| Compound | Case | Method | Remark | Result |
|---|---|---|---|---|
| bare Mo(110) | triisobutylaluminium adsorbed, 1.54 nm² cell, gas at 10 Pa | transition-state theory on optB88-vdW//r²SCAN+rVV10 | not checked against measurements | log10 of the fractional coverage of physisorbed or chemisorbed intact molecules in equilibrium with the gas at 250 °C, not counting reactions 0.0 |
| amorphous SiO2 with 4.1 OH per 100 Å² of surface | reaction [C2H3O2]* + Hf(OiPr)4 → OiPr* + [C2H3O2]Hf(OiPr)3 (Hf(OiPr)4 = tetraisopropoxohafnium) at a full inhibitor layer of acetic acid (bound by AcOH + OH* → C2H3O2* + H2O; 3.4 per nm²), 1.45 nm² cell | optB88-vdW//r²SCAN+rVV10 | not checked against measurements; an unconfirmed saddle; one patch of a glass that a learned potential made; the slab has a lower form | energy of the transition state with respect to the separated reactants -1.17 eV; activation barrier from the adsorbed state 0.77 eV |
| transition state in the aqueous oxidation of the Ge-Si bond of Ge(SiH3)(OH)2-SiH3 (a cluster model of SiGe) by Br2 | 3 further explicit waters, etchant at 1 mol/L, one-step oxidation; at this point: Ge-Br forms, Si-Br forms, Ge-Si breaks and Br-Br breaks | ωB97M-V/SMD//B3LYP-D4 | - | Ge–Si(leaving group) Wiberg bond index 0.66; net atomic charge of the germanium centre from intrinsic atomic orbitals 0.90 e; intrinsic atomic orbital (IAO) charge of the departing silicon 0.38 e; Ge-Br Wiberg bond order (forming bond) 0.17 |
| Si–H bond-breaking reaction of Si(GeH3)2(SiH3)–H, a cluster model for SiGe, with OH⁻(aq) | 3 further explicit waters, etchant at 1 mol/L, associative path | LC-ωPBE-D3(BJ)/SMD//B3LYP-D4 | this method missed its lab check | complexation free energy at 25 °C (reactant complex minus separated reactants) 34.0 kJ/mol; Gibbs free energy change at 25 °C from the separated reactants to transition state 1 (Si-O bond-forming step) 60.7 kJ/mol; G_rel of the 1st intermediate (adduct, T = 25 °C, referenced to separated reactants) 44.0 kJ/mol; Gibbs free energy of TS2 (Si–H bond cleavage) relative to the separated reactants at 25 °C 88.4 kJ/mol; G(INT2) − G(separated reactants) at 25 °C (bond broken, new group on the center) 65.1 kJ/mol; product-complex free energy at 25 °C, referenced to the free reactants -50.0 kJ/mol |
| B3 AlAs | Cr in an interstitial position (Cr_i) | HSE06 hybrid DFT | a lower state may be missing; less sure for a partly filled d or f shell; a charge may not be stable; this method missed its lab check | double donor level (2+/+) above Ev 0.01 eV; double donor level (2+/+) below Ec 2.08 eV |
| gas-phase reaction TiCl3(OH) → TiCl2(OH) + Cl | - | CCSD(T)//PBE0-D3(BJ) | - | reaction enthalpy for bond cleavage at 298 K 377.8 kJ/mol |
| aq. reaction producing SiF3(NH2) + Si(OH)(NH2)3 from Si(NH2)3(NHSiF3) + H2O | undissociated molecules at 1 mol/L in pure water, no explicit solvent | PBE0-D3(BJ)/SMD//B3LYP-D4 | checked against only a few measurements | free energy of reaction ΔGr (T = 25 °C) -36.0 kJ/mol |
| SiO2/Si(110) (model 2) | Si atom (bonded to 3 O at 1.61 to 1.62 Å and 1 Si at 2.29 Å; 0.5 Å into the Si from the interface) in a stack | HSE06 ΔSCF | atoms' shifts narrowly missed their lab check; one small model of the interface; the frozen core made Si's shifts 12% too large in test molecules | Si 2p CLS vs. mean BE inside the Si 2.08 eV |
| one selenium atom on free-standing single-layer hexagonal BN containing a single nitrogen vacancy | the relaxed defect's two sides differ, and one is called the upper | rev-vdW-DF2 on r²SCAN+rVV10 geometries | r2SCAN+rVV10 missed the one such barrier measured; only between two bound sites, not for getting free; leaving the opening costs more; partly strain, at r2SCAN+rVV10's lattice constant | barrier to pass through the sheet from where it lands (from above) 3.42 eV; barrier to pass through the sheet from where it lands (from below) 3.42 eV |
| interstitial H in amorphous In-Ga-Sn-Zn oxide (In:Ga:Sn:Zn = 2:1:1:2) | charge -1, with H bonded to Zn at 1.61 Å, Zn at 1.67 Å, and 2.56 Å from the nearest O | r2SCAN meta-GGA | a learned potential made the glass; this method's wavenumbers just missed their lab check | highest harmonic vibrational frequency of H 1778 cm⁻¹; Bader charge of the hydrogen atom -0.42 e |
| bare Ru(0001) | ordered monolayer of the phosphonic acid C10H6F17O3P (R-PO(OH)2 → RPO3* + H2, R = 1H,1H,2H,2H-perfluorodecyl), 2.65 molecules per nm², 1 per cell | r²SCAN+rVV10 on rev-vdW-DF2 geometries | not checked against measurements | average reaction energy per adsorbate (uncoated surface and gas as reference, negative = favourable) -2.85 eV; work function Φ of the uncoated substrate 5.18 eV |
| [HfF3(OH)3]²⁻ in aqueous solution | octahedral, singlet | ωB97M-V/SMD//B3LYP-D4 with no outer waters | - | HOMO energy -10.208 eV; lowest unoccupied molecular orbital (LUMO) energy (state may be diffuse) 0.926 eV; continuum solvation energy -884.0 kJ/mol; electric dipole moment with respect to the center of mass 5.76 D |
| short-circuited Ir(001)/KNbO3(001)/Ir(001) capacitor with a tetragonal P4mm film | 17 cation planes thick, ending in NbO2, fcc Ir strained to fit the film, abrupt single-domain model, planes counted from the interface that the polarization points away from | r²SCAN+rVV10 | not checked against measurements | DOS at the Fermi level in cation layer 13 0.22 per eV per cation; DOS at the Fermi level in cation layer 14 0.0040 per eV per cation; DOS at the Fermi level in cation layer 15 0.32 per eV per cation; DOS at the Fermi level in cation layer 16 0.0098 per eV per cation; DOS at the Fermi level in cation layer 17 0.42 per eV per cation |
| clean (110) surface of NiAl | Br atom (in Br3Si; bonded to Si, and to Al of the surface) of reacted SiBr4 (split into Br3Si (on Al and Ni) and Br (on Al and Ni)), coverage 1.08 per nm² | RPBE ΔSCF on r²SCAN+rVV10 geometries | not checked against measurements; other products may be lower | Br 3d5/2 XPS chemical shift referenced to Br bonded to Si in the free SiBr4 molecule after addition of the adsorbate-free surface's work function -2.48 eV |
| the reaction Rh(C2H4)2(Cp)* → Rh(cyclo[CCHCHCHCH])(C2H4)2* + H* on Rh(111) precovered with 1.3 (Cp) per nm² | 1.57 nm² cell | harmonic transition-state theory on RPBE//rev-vdW-DF2 | any barrier to entering the layer is left out; may be too fast, as any rise to the separated fragments isn't counted | common logarithm of the reaction probability per surface collision from the gas phase at 300 °C, layer blocking not included -13.6 |
| reaction AlH2(Cp)* → AlH2* + (Cp)* on Al-terminated θ-CuAl2(001) | - | RPBE//rev-vdW-DF2 | this method puts whole depositions too far uphill | energy change of the surface reaction, each species adsorbed on its own 0.09 eV |